Calculations on YMgInCl6 (#163) with r2SCAN+rVV10 yield a calculated bandgap energy of 3.81 eV.